Compound	Space group	System	Theory	Result	observed
tetragonal Li2O	I41/amd	-	r²SCAN	shear modulus 18 GPa; elastic modulus (E) 49 GPa	Li2O (Fm-3m): Young's modulus 140 GPa (ceramic)
Li6RhH8	Fm-3m	-	r²SCAN	theoretical density 1.97 g/cm³; formation energy with respect to competing phases 14 meV atom⁻¹; cohesive energy per atom 2.70 eV atom⁻¹; electronic density of states at the Fermi level N(EF) 0.09 per eV per atom	-
monoclinic Ga3O4	C2/m	compare: mixture	RPBE	GGA-RPBE energy gap 1.89 eV	-
AuGeP	R3m	-	r²SCAN	theoretical density 7.63 g/cm³; formation energy with respect to competing phases 52 meV atom⁻¹; cohesive energy per atom 3.69 eV atom⁻¹	-
tetragonal Al2CO (102)	I-42d	-	r2SCAN+rVV10	surface energy σ 2.37 J m-2	-
monoclinic CsGaTe2	C2/c	-	HSEsol	magnetic moment per atom 0.00 μ_B/atom	-
monoclinic O11Ta2Tl2WZr	C2/c	-	r²SCAN	theoretical density 9.30 g/cm³; cohesive energy per atom 6.47 eV atom⁻¹	-
cubic CaHgSi	F-43m	-	r2SCAN+rVV10	shear modulus 29 GPa; elastic modulus (E) 73 GPa	-
LiMn3Ge2Te6	C2/m	-	r²SCAN	mean atomic volume 25.2 Å3/atom	-
AlB2	I41/amd	-	r²SCAN	theoretical density 3.25 g/cm³; formation energy with respect to competing phases 167 meV atom⁻¹; cohesive energy per atom 5.21 eV atom⁻¹; electronic density of states at the Fermi level N(EF) 0.14 per eV per atom	AlB2 (hexagonal, P6/mmm): density 3.19 g/cm³ (X-ray)
Y2InSi2	P4/mbm	(221) surface	r²SCAN	surface energy σ 1.08 J m-2	-
orthorhombic AlC3LiSi2	Cmc21	carriers: holes	full matrix elements in PBEsol, on HSE06's bands	μp (full-matrix-element calculation) 270 cm²/Vs	-
Na2Mg3F8	C2/m	-	BSE on r2SCAN	F K-edge XLD 0.70 Mb; energy of the first F K-edge peak below the conduction band minimum (BSE) 0.8 eV	-
trigonal CdSe2Zn	P3m1	carriers: electrons, per-atom: 0.1	r²SCAN	r2SCAN superconducting Tc for n-type doping of 0.1 electrons/atom 4.8 K; r2SCAN superconducting transition temperature from anisotropic theory with 0.1 added electrons per atom 4.9 K; r2SCAN electron-phonon coupling constant λ at a doping of 0.1 electrons per atom 1.06; Allen-Dynes logarithmic average frequency ωln for n-type doping of 0.1 carriers per atom, calculated with r2SCAN 5.6 meV	-
orthorhombic Mg2SSe	Pna21	-	r²SCAN	theoretical density 2.71 g/cm³; formation energy with respect to competing phases 14 meV atom⁻¹; cohesive energy per atom 3.79 eV atom⁻¹	-
trigonal Ba5Hf2O15W2	P-3m1	-	HSE06	calculated lowest direct bandgap 4.64 eV	-